DFT results

compound; case; method; remark; result
*AlCl₂ → *AlCl + *Cl on the Al/Sc-terminated Al₃Sc(111) facet; -; optB88-vdW//rev-vdW-DF2; the same calculation in rev-vdW-DF2 missed its lab check; transition-state energy relative to the adsorbed reactant 0.21 eV
InGaZnO₄ with an amorphous structure; "O atom (bonded to 2 In, 1 Ga and 1 Zn; 3.68 Å from the defect) at interstitial H (charge -1; as H on metal; nearest metals Zn at 1.7 Å, Ga at 1.9 Å, In at 3.0 Å, In at 3.3 Å and Zn at 3.4 Å)"; LAK on r2SCAN geometries; "such values missed their lab check; a learned potential made the glass; usually not the lowest form at this charge"; ¹⁷O quadrupolar coupling constant C_Q 3.06 MHz
Ru(0001) with 6.0 Cl per nm² on its terrace; etch step *RuCl + *Cl → RuCl2(g) (the Ru is an adatom, and takes Cl from the terrace), 1.01 nm² cell; transition-state theory on RPBE//r2SCAN+rVV10; "not checked against measurements; its electronic state is in doubt; the products lie above the transition state"; "lg(k/s⁻¹) for passage over the barrier at 25 °C 10.3; lg(k/s⁻¹) for passage over the barrier at 250 °C 11.4; lg(k/s⁻¹) for passage over the barrier at 600 °C 11.9"
F adsorbed on clean Cu(111), coverage 9.1 nm⁻²; reaction HF(g) → F(surface) + 1/2 H2(g), 0.66 nm² cell; RPBE//r2SCAN+rVV10; r2SCAN+rVV10 missed its lab check; ΔEr averaged over coverage from 0 to this value 0.35 eV
SiGe (F-43m) with In on 3.7% of the Si sites (8.7×10²⁰ cm⁻³); ordered alloy, periodic array of neutral dopants, at the undoped r2SCAN lattice, no spin-orbit coupling; r²SCAN; not checked against measurements; "Fermi velocity relative to that of the undoped band, corrected for supercell zone folding 0.97; unfolded spectral weight at the Fermi level 74 %; In band character at EF 9.4 %; contribution of the replaced host atom to the band at the Fermi surface before doping 1.5 %"
gas-phase dissociation ZnMe(SiCl3) → ZnMe + SiCl3; -; r2SCAN-D4//ωB97X-D3(BJ); not checked against measurements; bond strength (BDE, 0 K) 2.89 eV
gaseous ZnCl2(C2H4); name: dichloro(ethylene)zinc; ωB97M-V//ωB97X-D3(BJ); DFT may falsely share the charge between the ion's pieces; negative of the cation's reorganisation energy from the neutral geometry (cation fragments into a loose complex) -0.95 eV
Pca2₁ Hf₀.₅Zr₀.₅O₂ with 6.25% Ge on the cation sites; (111) film at +2% biaxial strain, one quasi-random Hf15Zr15Ge2O64 cell; r²SCAN; not checked against measurements; "unit-cell dimension a 5.354 Å; b-axis lattice constant 5.066 Å; lattice constant c 5.085 Å"
free lithium atom; lowest spin-unrestricted state found; scalar-relativistic r2SCAN; -; "net number of unpaired spins 1; highest occupied orbital energy -3.26 eV"
the reaction SiBr2Cl2* → SiBr2Cl* + Cl* on Si-terminated TiSi(210) (axes b < c < a); -; harmonic transition-state theory on optB88-vdW//rev-vdW-DF2; "the same calculation in rev-vdW-DF2 missed its lab check on barriers; only an estimate, as no saddle converged"; "log₁₀ of the forward rate constant kf (s⁻¹) at 200 °C 9.1; log₁₀ of the forward rate constant kf (s⁻¹) at 300 °C 9.6; log₁₀ of the forward rate constant kf (s⁻¹) at 400 °C 10.0; 300 °C reverse rate constant per site at unit coverages, log10(k/s⁻¹) -7.3; reactive sticking coefficient at 300 °C (log10) -0.7"
clean surface of amorphous HfO₂; reaction Hf* + WCl6(g) → [1 W in Hf's place, with 2 Cl adsorbed]* + HfCl4(g) at a top Hf atom (originally bonded to 5 O), 1.19 nm² cell; ωB97M-V//r2SCAN+rVV10; "not checked against measurements; one patch of a glass that a learned potential made"; reaction energy ΔE of the surface conversion -3.90 eV
amorphous gallium-zinc oxide (1:5 Ga:Zn); "H atom (neighbours Zn at 1.73 Å (which has 4 O), Zn at 1.79 Å (4 O); nearest O at 2.27 and 2.48 Å) with the most spin in its sphere at interstitial H (charge 0; as H on metal; nearest metals Zn at 1.7 Å, Zn at 1.8 Å, Zn at 2.4 Å, Zn at 2.7 Å and Zn at 3.4 Å)"; LAK on r2SCAN geometries; "a learned potential made the glass; the structure isn't a minimum in HSE06; this form is never the stable one in HSE06"; "¹H isotropic hyperfine parameter a 602 MHz; ¹H A-tensor principal value (smallest by absolute value) 600 MHz; principal ¹H hyperfine coupling constant of intermediate magnitude 602 MHz; largest-magnitude principal value of the ¹H hyperfine tensor 603 MHz"